Relaxed structures from a DFT study of interstitial Si at the perfect screw dislocation in Si (Fd-3m)

They can include metastable forms and reference structures, such as a clean host or a free molecule. Learned potentials proposed many of the starting structures, and made any amorphous part.

The defect in the dipole's cell (Si577, charge -1, net moment 1 μB), relaxed in r2SCAN:
577
Lattice="20.3435 -18.8596 1.9249 19.8426 18.8596 -1.9245 0 0 15.3992" pbc="T T T"
Si 28.889 9.815 -0.938
Si 13.275 6.631 -0.655
Si 13.275 8.994 -0.743
Si 26.648 9.092 -0.711
Si 15.5 9.782 -0.572
Si 24.413 13.007 -0.569
Si 17.761 5.876 -0.466
Si 24.43 5.931 -0.51
Si 19.973 9.038 -0.494
Si 22.195 9.843 -0.529
Si 15.496 12.14 -0.547
Si 22.189 12.202 -0.481
Si 17.718 12.936 -0.453
Si 19.98 6.682 -0.448
Si 22.23 2.767 -0.282
Si 17.788 3.521 -0.322
Si 17.697 15.291 -0.32
Si 19.911 16.103 -0.289
Si 13.567 -0.455 0.047
Si 26.65 -0.377 0.044
Si 32.523 0.342 0.036
Si 15.731 0.361 -0.033
Si 22.253 0.414 -0.035
Si 39.09 0.388 0.019
Si 19.857 18.454 -0.025
Si 5.602 0.44 0.087
Si 24.637 -3.507 0.384
Si 13.502 -2.814 0.36
Si 28.725 0.591 0.435
Si 5.488 2.784 0.361
Si 34.539 3.481 0.417
Si 26.858 -2.703 0.52
Si 11.318 -3.704 0.647
Si 32.32 2.67 0.569
Si 7.719 3.508 0.606
Si 11.306 -6.024 0.725
Si 7.712 5.882 0.697
Si 29.151 -6.669 0.812
Si 30.012 6.668 0.873
Si 9.927 9.013 0.949
Si 30.02 9.027 0.938
Si 9.926 6.651 1.037
Si 9.054 -6.686 1.054
Si 31.385 -5.939 1.129
Si 31.397 -3.59 1.167
Si 27.756 6.014 1.196
Si 12.168 9.743 1.161
Si 12.203 2.68 1.344
Si 27.751 3.696 1.277
Si 14.406 5.85 1.321
Si 25.539 9.862 1.258
Si 25.542 12.222 1.313
Si 6.764 -2.667 1.384
Si 16.63 6.647 1.43
Si 23.316 6.712 1.421
Si 16.623 9.004 1.373
Si 23.314 9.068 1.383
Si 18.845 9.806 1.428
Si 14.387 12.902 1.378
Si 4.545 -3.489 1.505
Si 33.607 -2.804 1.516
Si 14.423 3.49 1.48
Si 21.097 5.906 1.49
Si 18.837 12.161 1.468
Si 21.056 12.966 1.466
Si 10.287 -0.551 1.605
Si 18.907 2.736 1.641
Si 25.566 2.793 1.554
Si 21.118 3.55 1.626
Si 21.028 15.32 1.608
Si 33.611 -0.462 1.914
Si 23.325 -0.381 1.933
Si 2.203 0.413 1.919
Si 12.405 0.355 1.882
Si 18.964 0.385 1.911
Si 25.493 0.432 1.881
Si 16.764 -0.433 1.957
Si 6.679 -0.342 2.034
Si 35.796 0.359 1.952
Si 19.168 -16.121 2.193
Si 21.377 -15.305 2.21
Si 21.275 -3.541 2.205
Si 16.826 -2.787 2.184
Si 23.485 -2.725 2.247
Si 21.353 -12.951 2.337
Si 19.088 -6.702 2.338
Si 21.305 -5.895 2.343
Si 14.616 -3.593 2.291
Si 35.674 2.703 2.288
Si 4.363 3.572 2.288
Si 16.888 -12.218 2.386
Si 23.57 -12.149 2.408
Si 16.878 -9.862 2.431
Si 23.567 -9.791 2.436
Si 19.099 -9.058 2.383
Si 14.629 -5.948 2.424
Si 14.666 -13.02 2.484
Si 25.79 -6.63 2.498
Si 28.035 -3.496 2.544
Si 10.155 -2.775 2.516
Si 12.413 -9.095 2.635
Si 25.786 -8.985 2.566
Si 12.415 -6.746 2.638
Si 31.161 3.49 2.605
Si 28.026 -5.863 2.674
Si 8.813 2.865 2.654
Si 31.152 5.852 2.726
Si 8.713 0.56 2.935
Si 28.748 0.606 2.866
Si 28.892 9.825 2.918
Si 7.935 -5.867 3.046
Si 11.059 5.848 3.032
Si 32.524 -6.775 3.059
Si 30.276 -2.812 3.067
Si 28.906 2.903 3.131
Si 13.287 8.974 3.134
Si 7.948 -3.498 3.162
Si 11.061 3.482 3.178
Si 13.288 6.621 3.213
Si 26.655 6.726 3.177
Si 26.658 9.08 3.158
Si 24.434 5.933 3.342
Si 15.508 9.773 3.286
Si 22.189 9.838 3.322
Si 15.505 12.127 3.315
Si 24.407 13 3.277
Si 34.718 -3.605 3.438
Si 17.752 5.871 3.384
Si 19.972 6.677 3.403
Si 19.967 9.034 3.356
Si 22.185 12.195 3.368
Si 17.722 12.935 3.404
Si 3.395 -2.721 3.488
Si 15.559 2.703 3.471
Si 17.776 3.514 3.528
Si 24.45 3.578 3.473
Si 17.698 15.291 3.54
Si 36.929 -2.79 3.553
Si 22.238 2.767 3.57
Si 19.909 16.104 3.569
Si 3.246 -0.381 3.832
Si 36.899 -0.439 3.843
Si 26.745 -0.331 3.771
Si 15.6 0.359 3.834
Si 22.265 0.416 3.835
Si 30.434 -0.598 3.91
Si 13.377 -0.46 3.934
Si 20.082 -0.405 3.858
Si 32.555 0.345 3.896
Si 5.41 0.434 3.905
Si 39.099 0.378 3.868
Si 19.846 18.453 3.856
Si 22.497 -16.096 4.11
Si 17.944 -3.573 4.124
Si 20.152 -2.757 4.098
Si 18.044 -15.344 4.155
Si 24.64 -3.488 4.226
Si 13.49 -2.805 4.212
Si 5.474 2.793 4.214
Si 18.014 -12.989 4.289
Si 24.688 -12.934 4.335
Si 20.232 -12.181 4.273
Si 20.222 -9.824 4.31
Si 22.444 -9.019 4.347
Si 15.753 -6.731 4.337
Si 22.437 -6.66 4.292
Si 17.97 -5.928 4.257
Si 26.863 -2.669 4.338
Si 34.529 3.476 4.276
Si 15.757 -9.087 4.373
Si 24.659 -5.852 4.379
Si 32.311 2.666 4.425
Si 13.541 -12.244 4.456
Si 26.911 -12.153 4.5
Si 13.539 -9.892 4.514
Si 26.91 -9.799 4.507
Si 11.259 -3.529 4.463
Si 7.659 3.684 4.493
Si 11.266 -5.905 4.563
Si 7.67 6.002 4.563
Si 29.139 -9.048 4.743
Si 29.144 -6.691 4.66
Si 30.019 6.647 4.719
Si 9.928 9.025 4.801
Si 30.019 9.01 4.784
Si 9.05 -6.671 4.913
Si 9.922 6.667 4.883
Si 31.403 -6.038 4.95
Si 31.421 -3.723 4.962
Si 12.167 9.755 5.025
Si 27.792 5.904 5.058
Si 25.531 9.868 5.106
Si 6.773 -2.697 5.206
Si 12.213 2.649 5.226
Si 27.804 3.54 5.156
Si 14.407 5.834 5.188
Si 16.626 8.998 5.231
Si 23.311 9.064 5.233
Si 25.53 12.222 5.165
Si 14.386 12.905 5.23
Si 4.551 -3.503 5.346
Si 14.431 3.471 5.346
Si 21.095 5.905 5.338
Si 16.63 6.64 5.288
Si 23.314 6.707 5.272
Si 18.849 9.804 5.281
Si 18.844 12.161 5.321
Si 21.065 12.97 5.318
Si 33.591 -2.814 5.356
Si 25.575 2.789 5.398
Si 8.693 0.532 5.456
Si 18.906 2.736 5.487
Si 21.117 3.549 5.473
Si 21.042 15.326 5.456
Si 6.575 -0.372 5.739
Si 18.969 0.383 5.741
Si 25.63 0.443 5.689
Si 33.593 -0.476 5.814
Si 16.778 -0.435 5.762
Si 23.421 -0.372 5.763
Si 35.782 0.333 5.807
Si 2.205 0.412 5.82
Si 12.298 0.323 5.88
Si 19.168 -16.131 6.044
Si 16.824 -2.787 6.027
Si 21.378 -15.319 6.058
Si 14.614 -3.598 6.138
Si 21.278 -3.535 6.052
Si 23.489 -2.718 6.091
Si 35.667 2.676 6.135
Si 4.359 3.572 6.144
Si 21.353 -12.964 6.187
Si 16.884 -12.22 6.238
Si 19.097 -9.056 6.236
Si 19.089 -6.7 6.191
Si 21.307 -5.892 6.194
Si 14.664 -13.026 6.342
Si 23.571 -12.16 6.258
Si 16.877 -9.862 6.284
Si 23.563 -9.805 6.285
Si 25.78 -6.663 6.339
Si 14.63 -5.953 6.266
Si 30.33 -0.635 6.294
Si 25.789 -9.023 6.409
Si 12.408 -6.737 6.441
Si 27.999 -3.518 6.362
Si 8.823 2.757 6.361
Si 12.407 -9.095 6.459
Si 28.003 -5.88 6.514
Si 10.164 -2.885 6.509
Si 31.136 3.452 6.472
Si 31.138 5.826 6.579
Si 30.257 -2.91 6.779
Si 10.266 -0.579 6.786
Si 28.89 9.81 6.762
Si 32.518 -6.762 6.928
Si 7.917 -5.866 6.904
Si 11.042 5.851 6.877
Si 7.917 -3.5 7.04
Si 11.03 3.482 7.002
Si 26.655 6.718 6.994
Si 13.279 8.981 6.992
Si 26.656 9.068 6.988
Si 28.925 2.723 7.059
Si 13.277 6.622 7.065
Si 15.503 9.776 7.138
Si 24.413 13.008 7.134
Si 17.763 5.875 7.238
Si 24.437 5.923 7.187
Si 19.974 9.037 7.208
Si 22.195 9.842 7.173
Si 15.502 12.133 7.166
Si 22.19 12.201 7.221
Si 34.71 -3.602 7.279
Si 3.416 -2.719 7.332
Si 15.58 2.704 7.332
Si 24.454 3.567 7.32
Si 19.981 6.681 7.255
Si 17.722 12.934 7.252
Si 36.919 -2.789 7.409
Si 22.241 2.763 7.415
Si 17.791 3.521 7.382
Si 17.703 15.289 7.385
Si 19.914 16.104 7.413
Si 28.795 0.407 7.61
Si 3.38 -0.376 7.692
Si 20.085 -0.404 7.7
Si 26.647 -0.394 7.694
Si 36.861 -0.441 7.709
Si 32.176 0.248 7.729
Si 15.732 0.362 7.673
Si 22.294 0.411 7.662
Si 39.053 0.379 7.725
Si 19.851 18.456 7.668
Si 13.569 -0.455 7.75
Si 5.603 0.442 7.787
Si 20.156 -2.757 7.948
Si 22.492 -16.094 7.971
Si 18.033 -15.356 8.001
Si 17.943 -3.568 7.973
Si 18.008 -13 8.137
Si 20.226 -12.19 8.12
Si 22.429 -6.673 8.14
Si 17.964 -5.926 8.107
Si 24.617 -3.518 8.064
Si 13.503 -2.814 8.062
Si 5.49 2.787 8.062
Si 34.492 3.427 8.111
Si 24.69 -12.933 8.195
Si 20.219 -9.834 8.158
Si 15.749 -9.091 8.224
Si 22.438 -9.028 8.195
Si 15.745 -6.732 8.188
Si 24.648 -5.872 8.221
Si 26.828 -2.715 8.183
Si 13.524 -12.246 8.307
Si 11.318 -3.705 8.348
Si 32.264 2.596 8.279
Si 7.72 3.513 8.307
Si 26.904 -12.131 8.399
Si 13.522 -9.879 8.362
Si 26.906 -9.782 8.384
Si 11.306 -6.025 8.426
Si 7.713 5.889 8.398
Si 29.135 -6.675 8.507
Si 29.139 -9.035 8.596
Si 30.016 6.649 8.57
Si 30.019 9.012 8.636
Si 9.926 6.663 8.739
Si 9.925 9.029 8.651
Si 9.054 -6.691 8.754
Si 31.375 -5.958 8.788
Si 31.37 -3.617 8.786
Si 27.774 5.948 8.89
Si 12.154 9.791 8.871
Si 12.204 2.679 9.046
Si 27.772 3.611 8.962
Si 14.408 5.848 9.034
Si 25.544 9.851 8.953
Si 25.544 12.215 9.01
Si 6.765 -2.666 9.085
Si 16.631 6.647 9.135
Si 23.323 6.704 9.12
Si 16.625 9.004 9.081
Si 23.318 9.062 9.082
Si 18.847 9.805 9.131
Si 14.378 12.927 9.074
Si 4.547 -3.488 9.206
Si 33.568 -2.815 9.193
Si 25.574 2.781 9.25
Si 14.424 3.489 9.188
Si 21.104 5.901 9.189
Si 18.84 12.161 9.171
Si 21.058 12.967 9.168
Si 10.287 -0.551 9.306
Si 18.916 2.733 9.341
Si 21.128 3.544 9.324
Si 21.033 15.321 9.307
Si 30.122 -0.264 9.492
Si 33.467 -0.471 9.564
Si 23.385 -0.38 9.634
Si 2.199 0.417 9.615
Si 12.405 0.354 9.583
Si 18.982 0.382 9.611
Si 25.571 0.43 9.583
Si 16.777 -0.435 9.657
Si 6.682 -0.34 9.732
Si 35.705 0.328 9.662
Si 19.157 -16.128 9.896
Si 21.368 -15.31 9.91
Si 21.283 -3.541 9.906
Si 16.83 -2.789 9.886
Si 23.498 -2.729 9.946
Si 21.348 -12.955 10.038
Si 19.087 -6.707 10.038
Si 21.306 -5.898 10.043
Si 14.618 -3.595 9.992
Si 35.649 2.681 9.982
Si 4.365 3.58 9.987
Si 16.869 -12.24 10.086
Si 23.566 -12.149 10.108
Si 16.87 -9.877 10.131
Si 23.566 -9.791 10.136
Si 19.092 -9.066 10.083
Si 14.629 -5.951 10.124
Si 14.645 -13.06 10.184
Si 25.788 -6.622 10.191
Si 28.008 -3.465 10.191
Si 10.155 -2.775 10.216
Si 12.41 -9.102 10.334
Si 25.785 -8.977 10.263
Si 12.415 -6.752 10.337
Si 31.139 3.466 10.304
Si 28.018 -5.835 10.364
Si 8.815 2.869 10.353
Si 31.144 5.833 10.43
Si 30.181 -2.554 10.463
Si 8.714 0.563 10.634
Si 28.893 9.818 10.614
Si 7.935 -5.87 10.745
Si 11.059 5.855 10.731
Si 32.497 -6.709 10.765
Si 13.276 9.006 10.834
Si 26.662 9.062 10.849
Si 7.948 -3.5 10.861
Si 28.89 2.897 10.874
Si 11.062 3.488 10.878
Si 13.282 6.642 10.914
Si 26.665 6.702 10.865
Si 24.441 5.923 11.041
Si 15.503 9.788 10.985
Si 22.192 9.837 11.019
Si 15.496 12.146 11.011
Si 24.409 13 10.972
Si 34.705 -3.575 11.123
Si 17.756 5.868 11.084
Si 19.976 6.675 11.101
Si 19.97 9.032 11.055
Si 22.188 12.194 11.067
Si 17.719 12.94 11.101
Si 36.925 -2.784 11.249
Si 3.398 -2.718 11.187
Si 28.789 0.608 11.175
Si 15.563 2.697 11.17
Si 17.78 3.511 11.226
Si 24.46 3.568 11.172
Si 17.698 15.295 11.233
Si 22.247 2.762 11.27
Si 19.911 16.107 11.265
Si 3.249 -0.377 11.526
Si 36.896 -0.434 11.521
Si 15.602 0.354 11.529
Si 22.297 0.411 11.534
Si 19.856 18.457 11.542
Si 13.378 -0.462 11.631
Si 20.105 -0.406 11.557
Si 26.704 -0.356 11.552
Si 5.412 0.438 11.601
Si 32.457 0.379 11.631
Si 39.097 0.383 11.558
Si 22.499 -16.092 11.808
Si 17.951 -3.575 11.824
Si 20.162 -2.759 11.8
Si 18.022 -15.357 11.853
Si 24.648 -3.495 11.931
Si 13.489 -2.807 11.91
Si 5.478 2.798 11.911
Si 18.004 -12.999 11.988
Si 24.694 -12.924 12.034
Si 20.224 -12.186 11.972
Si 20.219 -9.829 12.009
Si 22.442 -9.021 12.046
Si 15.753 -6.734 12.035
Si 22.437 -6.663 11.993
Si 17.971 -5.93 11.956
Si 26.876 -2.687 12.043
Si 34.529 3.494 11.969
Si 15.753 -9.092 12.071
Si 24.66 -5.855 12.081
Si 32.306 2.699 12.136
Si 13.532 -12.256 12.153
Si 26.917 -12.134 12.199
Si 13.536 -9.901 12.212
Si 26.92 -9.774 12.205
Si 11.258 -3.532 12.162
Si 7.662 3.692 12.191
Si 29.152 -6.634 12.347
Si 11.265 -5.907 12.261
Si 7.675 6.013 12.26
Si 29.149 -9.003 12.44
Si 30.013 6.648 12.421
Si 9.93 9.048 12.492
Si 30.018 9.01 12.484
Si 9.051 -6.676 12.611
Si 31.366 -5.818 12.601
Si 31.338 -3.415 12.554
Si 30.408 -0.045 12.612
Si 9.925 6.685 12.579
Si 12.149 9.835 12.702
Si 27.783 5.922 12.777
Si 25.532 9.867 12.795
Si 6.774 -2.697 12.904
Si 12.213 2.649 12.922
Si 27.785 3.567 12.884
Si 14.408 5.834 12.877
Si 16.625 9.002 12.924
Si 23.313 9.063 12.931
Si 25.531 12.222 12.859
Si 14.374 12.94 12.92
Si 4.552 -3.503 13.044
Si 33.582 -2.748 13.036
Si 14.432 3.471 13.039
Si 21.097 5.903 13.035
Si 16.63 6.643 12.982
Si 23.315 6.706 12.967
Si 18.848 9.805 12.978
Si 18.843 12.163 13.017
Si 21.064 12.97 13.015
Si 25.569 2.789 13.114
Si 8.692 0.534 13.154
Si 18.907 2.734 13.185
Si 21.118 3.548 13.169
Si 21.041 15.327 13.153
Si 6.574 -0.371 13.436
Si 33.675 -0.407 13.45
Si 18.968 0.381 13.43
Si 25.612 0.444 13.442
Si 16.779 -0.438 13.455
Si 23.411 -0.374 13.497
Si 2.213 0.415 13.514
Si 35.846 0.376 13.501
Si 12.298 0.323 13.576
Si 19.167 -16.126 13.737
Si 16.824 -2.789 13.724
Si 21.379 -15.314 13.754
Si 14.614 -3.599 13.836
Si 21.289 -3.535 13.758
Si 23.504 -2.721 13.802
Si 35.685 2.715 13.827
Si 4.362 3.574 13.842
Si 21.357 -12.958 13.884
Si 16.886 -12.212 13.937
Si 19.099 -9.053 13.935
Si 19.092 -6.697 13.891
Si 21.311 -5.89 13.895
Si 14.666 -13.012 14.043
Si 23.576 -12.153 13.957
Si 16.879 -9.857 13.982
Si 23.57 -9.796 13.984
Si 25.793 -6.647 14.044
Si 14.63 -5.954 13.964
Si 25.797 -9.009 14.111
Si 12.407 -6.738 14.139
Si 28.012 -3.491 14.086
Si 8.823 2.759 14.058
Si 12.406 -9.096 14.156
Si 28.021 -5.856 14.221
Si 10.163 -2.885 14.208
Si 31.127 3.468 14.176
Si 31.134 5.84 14.287
Si 10.265 -0.578 14.483
Si 32.482 -6.651 14.59
Si 7.918 -5.867 14.601
Si 30.269 -2.864 14.564
Si 11.042 5.854 14.569
Si 7.916 -3.501 14.738
Si 11.031 3.485 14.697
Si 26.638 6.751 14.695
Si 28.908 2.764 14.803
Si 30.45 -0.564 14.855
Si 34.699 -3.564 14.963
Si 3.416 -2.72 15.03
Si 15.579 2.703 15.026
Si 24.442 3.576 15.026
Si 36.921 -2.778 15.097
Si 3.379 -0.377 15.39
Si 20.057 -0.405 15.398
Si 36.909 -0.431 15.396
Si 20.152 -2.757 15.646
Si 22.494 -16.091 15.667
Si 18.051 -15.334 15.699
Si 17.94 -3.568 15.672
Si 18.019 -12.982 15.834
Si 20.236 -12.178 15.818
Si 22.437 -6.665 15.842
Si 17.963 -5.925 15.806
Si 24.693 -12.929 15.893
Si 20.226 -9.824 15.857
Si 15.751 -9.087 15.923
Si 22.446 -9.02 15.894
Si 15.744 -6.73 15.887
Si 24.659 -5.864 15.928
Si 13.524 -12.236 16.007
Si 26.908 -12.128 16.098
Si 13.522 -9.872 16.061
Si 26.911 -9.777 16.085
Si 29.147 -9.031 16.297
